Computed values

| Crystal | Space group | Theory | Result |
|---|---|---|---|
| Sr2Cu2ZnO2S2 | I4/mmm | r2SCAN meta-GGA | electric field gradient (EFG) V_zz at oxygen nuclei 5.68 ×10²¹ V/m²; O quadrupolar asymmetry parameter η_Q 0.76; magnitude of the O quadrupole coupling constant 3.51 MHz; highest nuclear quadrupole resonance frequency of oxygen 0.968 MHz; electric field gradient (EFG) V_zz at sulfur nuclei 0.45 ×10²¹ V/m²; S quadrupolar asymmetry parameter η_Q 0.00 |
| NdNiSb₂ | P4/nmm | r2SCAN meta-GGA | wavelength of the reflectance dip 560 nm; reflectance at the dip 41 % |
| Ba₂NiIr₃Sn₄ | P-4m2 | r2SCAN meta-GGA | partial DOS of Ba 5d states at E_F per eV and Ba atom 0.56; partial DOS of Ni 3d states at E_F per eV and Ni atom 0.87; partial DOS of Ir 5d states at E_F per eV and Ir atom 0.80; partial DOS of Sn 5s states at E_F per eV and Sn atom 0.065; partial DOS of Sn 5p states at E_F per eV and Sn atom 0.54 |
| Rb₃CaPb₂Br₉ | P-3m1 | r²SCAN+rVV10 | enthalpy of formation -1.64 eV per atom |
| C16H8F4I2N2S | C2/c | r²SCAN+rVV10 | theoretical band gap E_g 2.88 eV |
| CaSi(PO4)2 | P-3 | r2SCAN meta-GGA | Si 3p orbital occupancy per atom 1.0; centroid of the occupied Si 3p PDOS (E_VBM = 0) -7.44 eV; P 3p orbital occupancy per atom 1.1; centroid of the occupied P 3p PDOS (E_VBM = 0) -5.59 eV; O 2p orbital occupancy per atom 5.1; centroid of the occupied O 2p PDOS (E_VBM = 0) -3.12 eV |
| SrEuAu₂Sb₂ | P-3m1 | r²SCAN+rVV10 | volume per atom 27.0 A^3/atom |
| C₃H₈CuN₂O₄ | P2₁/c | HSE06 hybrid DFT | theoretical band gap E_g 4.05 eV |
| BaSrHf₂O₆ | I-42m | r²SCAN shifted to the HSE06 gap | ordinary index n_o at 589 nm (E ⊥ c) 2.02; real part of the refractive index for E ∥ c at 589 nm 2.03 |
| Nb6AlSn | Amm2 | r2SCAN meta-GGA | wavelength of the reflectance dip 470 nm; reflectance at the dip 51 % |
| SrCe₂PuAs₄ | P2/m | HSE06 hybrid DFT | theoretical energy gap for one spin direction 0.68 eV |
| ordered Sc₅Ge₁.₅Si₁.₅ | P-62m | r2SCAN meta-GGA | average Bader volume of Sc 13.0 Å^3; average Bader volume of Ge 30.5 Å^3; average Bader volume of Si 30.6 Å^3 |
| ScNiZn₂ | F-43m | r2SCAN meta-GGA | absorption cross section per unit volume of a small sphere in water from 400 to 700 nm 23 μm²/μm³; absorption cross section per unit volume of a small sphere in water from 700 to 1350 nm 5.4 μm²/μm³ |
| Li₃AtBr₂ | Cc | r²SCAN+rVV10 shifted to the HSE06 gap | direct optical absorption onset E_onset at 1 μm⁻¹ 4.77 eV; theoretical onset energy in excess of the band gap E_g 0.10 eV; direct optical absorption onset E_onset at 10 μm⁻¹ 5.57 eV; optical absorption coefficient for vertical transitions at a wavelength of 589 nm 0.00 per μm; photovoltaic efficiency limit of a 0.5 μm film from direct optical transitions 0.0 % |
| LiSr₃FeO₆ | R-3c | r²SCAN+U | enthalpy of formation -2.47 eV per atom |
| Tl₂PaZr₂Se₆ | C2/m | r²SCAN+rVV10 | DOS at E_F with SOC 0.33 per eV per atom |
| Sr₂Rh₃PtGe₄ | P-4m2 | r2SCAN meta-GGA | interband contribution to ε_2 at 3 eV 8.9; interband contribution to ε_2 at 5 eV 5.9 |
| C12H13CuNO3 | P-1 | r²SCAN+rVV10 | enthalpy of formation -0.21 eV per atom |
| C₁₂H₁₂N₂S₂ | P2₁/c | r²SCAN+rVV10 | convex hull distance ΔE_hull 188 meV/atom; atomisation energy per atom 4.88 eV per atom; crystallographic density D_x 1.50 g cm⁻³ |
| ZrPd₄As₂ | P4₂/mnm | r2SCAN meta-GGA | average Bader volume of Zr 15.9 Å^3; average Bader volume of Pd 16.6 Å^3; average Bader volume of As 16.8 Å^3 |
| Ba₄ZnGa₃ | Pmm2 | r2SCAN meta-GGA | average QTAIM charge of Ba 1.02 e; average QTAIM charge of Zn -0.84 e; average QTAIM charge of Ga -1.09 e |
| C₁₁H₁₅BF₂ | P-1 | r²SCAN+rVV10 | average Bader volume of C 9.8 Å^3; average Bader volume of H 6.2 Å^3; average Bader volume of B 2.0 Å^3; average Bader volume of F 16.3 Å^3 |
| LiSrGe₂ | Pnma | r2SCAN meta-GGA | electric field gradient (EFG) V_zz at lithium nuclei 0.06 ×10²¹ V/m²; Li quadrupolar asymmetry parameter η_Q 0.29; magnitude of the Li quadrupole coupling constant 0.060 MHz; highest nuclear quadrupole resonance frequency of lithium 0.031 MHz; electric field gradient (EFG) V_zz at strontium nuclei -2.42 ×10²¹ V/m²; Sr quadrupolar asymmetry parameter η_Q 0.18 |
| Co₄GeB | Pnma | r2SCAN meta-GGA | volume per atom 10.3 A^3/atom |